Task: estimate the ωB97M-V//ωB97X-D3(BJ) result for gaseous Rh(OMe)3 (name: trimethoxorhodium) (remark: not checked against measurements).
Answer: IE_v 8.66 eV, IE_ad 8.19 eV, E(neutral) − E(anion) with both at the neutral equilibrium geometry 0.82 eV, EA_ad 2.08 eV and anion VDE 2.83 eV

Q: What does r²SCAN give for C on Si's site next to P on Si's site in beta-Si3N4 (P63/m) (charge +1, Cs symmetry, local vibrational mode: the 5th highest of 5, in a phonon gap)?
A: The fraction of the mode's kinetic energy on one N atom 1.54 Å from the defect P atom is 0.24, the mode KE fraction on one nearby Si is 0.20, the KE(defect P)/KE(mode) is 0.13, the KE(N)/KE(mode) for N at 1.69 Å from defect P (higher ratio of 2 such atoms) is 0.07, the proportion of the vibrational mode's kinetic energy carried by an N neighbour 1.69 Å away from the P of the defect (lesser share of 2 such neighbours) is 0.06 and the KE(N)/KE(mode) for N at 1.41 Å from defect C (higher ratio of 2 such atoms) is 0.02.

Q: What does r2SCAN+rVV10 give for a free-standing (110) film of 6 cation layers cut from tetragonal (P42/nmc) Hf0.5Zr0.5O2 (indexed on a 3.6 × 3.6 × 5.2 Å cell, Hf and Zr in alternate planes, with 2 H2O taken up on each face per 26 Å² cell) (remark: not checked against measurements; it may have no barrier to the lower form; only metastable)?
A: The bulk-referenced out-of-plane strain between cation planes 1 and 2 (labeled from the surface, two-face average) is 0.0 %, the bulk-referenced out-of-plane strain between cation planes 2 and 3 (labeled from the surface, two-face average) is -0.3 % and the bulk-referenced out-of-plane strain between cation planes 3 and 4 (labeled from the surface, two-face average) is 0.1 %.

Q: What does harmonic transition-state theory on rev-vdW-DF2 give for MoO(OH)I$_{2}$* dissociation to MoO$_{2}$I$_{2}$* + H* at the (321) surface of molybdenum (remark: this method missed its lab check on barriers; the barrier may be far too high, as the path may not begin at the reactant's lowest pose)?
A: The log10 of the reverse reaction rate per site in s⁻¹ at unit coverages and 300 °C is 0.3.